Crystal  System  Method  Remark  Result
bare Mo(110)  band of the Mo-O stretch of O bonded to C and three Mo (the higher in wavenumber of 2 such; one mode per cell) at the reacting site before the step OMe* → O* + CH3* (earlier: OMe is adsorbed alone), 1.1 nm² cell  rev-vdW-DF2  not checked against measurements  infrared band strength per cell for out-of-plane polarisation 0.0 km/mol
clean (-111) surface of ZrO<sub>2</sub> in the monoclinic phase  band of the antisymmetric C-H stretch of CH3 bonded to Si (6 modes per cell) at the reacting site after the step SiMe3(NMe2) → SiMe3* + NMe2*, 1.3 nm² cell  r²SCAN+rVV10  such values missed their lab check in r2SCAN+rVV10; the product may have lower forms  lowest harmonic normal-mode frequency within the band 3077 cm⁻¹; ω<sub>harm</sub> (highest mode of the band) 3112 cm⁻¹
delafossite platinum cobaltate  -  HSE06  not checked against measurements  G/A (ballistic) across (0001) 0.0143 ×10¹⁵ S/m²; G/A (ballistic) across (10-10) 0.398 ×10¹⁵ S/m²; G/A (ballistic) across (11-20) 0.436 ×10¹⁵ S/m²; G/A (ballistic) across (10-11) 0.394 ×10¹⁵ S/m²; mean ballistic G/A, averaged over all planes 0.330 ×10¹⁵ S/m²
hydroxylated (-111) face of monoclinic-phase HfO<sub>2</sub> bearing 2.3 terminal and 2.3 bridging OH groups per square nanometer  surface Hf atom (bonded to 6 O, and to O of the adsorbate; 1.8 Å below the adsorbate-free surface's top heavy atom; one of 2 alike) beside reacted 2,2,6,6-tetramethyl-3,5-heptanedione (enol) (split into C11H19O2 (on Hf) and H (on O)), coverage 0.57 per nm²  PBEsol ΔSCF on r²SCAN+rVV10 geometries  its lab check passed, but had no case like this; its calibration, in a metal, may not carry over; other products may be lower; less sure for a transition metal in a compound  BE(Hf 4f7/2) relative to E<sub>vac</sub> of the surface prior to adsorption (single-line experimental calibration) 21.09 eV
diamond cubic silicon  nickel in an interstitial position neighboring a substitutional indium dopant, charge 0, spin 1/2, about Cs symmetry, nucleus: Si with 3 Si at 2.33 to 2.35 Å, 1 Ni at 2.35 Å and 1 In at 2.68 Å, 2.35 Å from the atom with the most spin, mean of 2 alike  HSE06  the isotropic part lacks core polarization  isotropic hyperfine constant a(²⁹Si) -5.77 MHz; b(²⁹Si) (A∥ = a + 2b) -11.8 MHz
hydrolytic splitting of the Ge–Ge bond of the Ge model cluster GeH(GeH<sub>3</sub>)(OH)-GeH<sub>3</sub> in water with the help of NH<sub>3</sub>  3 further explicit waters, etchant at 1 mol/L, associative path  ωB97M-V/SMD//B3LYP-D4  this method missed its lab check; ωB97M-V's barriers for Ge and SiGe are far above those from measured etch rates  Gibbs free energy of activation ΔG‡ at 25 °C for the greatest climb from the reactants or any previously reached minimum 116.0 kJ mol⁻¹; log10 of the pseudo-first-order Eyring rate constant per bond in s⁻¹ at 25 °C and 1 mol/L etchant -7.5; dilute-limit log k at 25 °C (k = second-order Eyring rate constant per bond in M⁻¹ s⁻¹) -7.5
gaseous Au(PF3)  name: (trifluorophosphine)gold  binary-encounter-Bethe (BEB) theory on G0W0 levels//ωB97X-D3(BJ)  not checked against measurements  ⟨σ<sub>ion</sub> v⟩ for Maxwellian electrons at kT_e = 2 eV 6.2e-16 m³/s; ⟨σ<sub>ion</sub> v⟩ for Maxwellian electrons at kT_e = 3 eV 3.5e-15 m³/s; ⟨σ<sub>ion</sub> v⟩ for Maxwellian electrons at kT_e = 5 eV 1.8e-14 m³/s; ⟨σ<sub>ion</sub> v⟩ for Maxwellian electrons at kT_e = 10 eV 8.5e-14 m³/s
saddle point for the gas-phase BBr<sub>3</sub> + AlI<sub>3</sub> → BBr<sub>2</sub>I + AlBrI<sub>2</sub> ligand-exchange reaction  singlet path, step 1 of 2  ωB97X-D3(BJ)  -  boron–bromine distance for the bond that the reaction cleaves 1.99 Å; Mayer bond order of the B–Br bond broken in the reaction 1.02; aluminum–iodine distance for the bond that the reaction cleaves 2.49 Å; Mayer bond order of the Al–I bond broken in the reaction 1.02; d(B–I) for the bond formed by the reaction 2.92 Å; MBO(B–I) for the bond formed during the reaction 0.29
reaction Cu(P(CH3)3)(Cp)* → Cu(Cp)* + P(CH3)3* on Al-terminated θ-CuAl2(001) precovered with 2.7 CH3CH(CH2)CH3 per nm²  1.83 nm² cell  harmonic transition-state theory on r²SCAN+rVV10//rev-vdW-DF2  the same calculation in rev-vdW-DF2 missed its lab check on clean surfaces' barriers; the surface itself rearranges; the layer rearranges into a higher form than its reference, and a lower one may exist; the search may have missed a lower arrangement of the layer; may be too fast, as any rise to the separated fragments isn't counted  log10(reaction probability per collision from the gas) at 300 °C, site blocking by the layer ignored 0.0
amorphous In-Zn mixed oxide with a molar In-to-Zn ratio of 2:1  O atom (bonded to 4 In; 3.43 Å from the defect) at an O vacancy (charge 0; the missing O was bonded to 4 In; nearest metals In at 1.7 Å, In at 2.4 Å, In at 2.5 Å, In at 2.8 Å and Zn at 3.7 Å)  r²SCAN  such values missed their lab check; a learned potential made the glass; includes a lasting rearrangement of the glass  ¹⁷O quadrupolar coupling constant C_Q -2.76 MHz; quadrupolar asymmetry 0.85
gaseous ZnCl(OAc)  name: (acetato)chlorozinc  binary-encounter-Bethe (BEB) theory on G0W0 levels//ωB97X-D3(BJ)  not checked against measurements  ⟨σ<sub>ion</sub> v⟩ for Maxwellian electrons at kT_e = 2 eV 1.7e-16 m³/s; ⟨σ<sub>ion</sub> v⟩ for Maxwellian electrons at kT_e = 3 eV 1.7e-15 m³/s; ⟨σ<sub>ion</sub> v⟩ for Maxwellian electrons at kT_e = 5 eV 1.3e-14 m³/s; ⟨σ<sub>ion</sub> v⟩ for Maxwellian electrons at kT_e = 10 eV 7.8e-14 m³/s
diffusion of Cl along the Σ11 (113)[1-10] symmetric tilt GB in fcc Ir  -  GGA-PBEsol  the same calculation in r2SCAN missed its lab check  activation energy for migration of the Cl–vacancy pair on Ir sites along [1-10] 2.36 eV; activation energy for migration of the Cl–vacancy pair on Ir sites along [33-2] 3.38 eV